Computed values

zirconium titanium nitride ZrTiN2 in P4mm, V_N× defect (site 4 of 6), 48-atom cell, from the pure elements by PBEsol -> ΔEf 3.38 eV
magnesium vanadium oxide MgVO3 in Cmcm, In_V defect, 1 in 6 by r²SCAN+D3(BJ)-ATM -> net spin magnetic moment per cell 4 μ_B, maximum local spin moment 0.765 μ_B
In2SnGeTe4 in P2/m, Sb_Ge defect, 1 in 4 by r2SCAN -> unit-cell parameter a 7.626 Å, b-axis lattice constant 4.410 Å, c-axis lattice parameter 7.630 Å, average of the 6 shortest interatomic distances from the doping site 3.109 Å, change in average atomic volume 1.300 %
GeSi3C3Sn in Amm2, B_C defect (4-fold site), 1 in 12 by SevenNet-0 (machine-learned potential) -> substitution energy 0.31 eV